First-principles data

Crystal & Symmetry & Case & Theory & Remark & Result \\
\hline
trigonal HfTaSe4 & #164 & (0001) in-plane biaxial strain of +0.5% & r²SCAN+D3(BJ) & - & density of states within about 0.2 eV of the Fermi level 0.394 states/eV per atom; energy relative to the unstrained cell 0.483 meV/atom; mean in-plane stress, positive in tension 0.771 GPa \\
orthorhombic Rh3NiAl6 & #38 & under an applied pressure of 4 GPa & vdW-DF-C09 & - & density of states within about 0.2 eV of the Fermi level 0.436 states/eV per atom \\
cubic V6SnPb & #200 & - & MS-PBEl & doubtful: the cells may be in different spin or electronic states, so their differences needn't come from the stated change & density of states within about 0.2 eV of the Fermi level 1.395 states/eV per atom \\
hexagonal Ta5AlC2 & #187 & with the lattice vectors of Hf5AlC2 & r2SCAN & - & density of states within about 0.2 eV of the Fermi level 0.617 states/eV per atom \\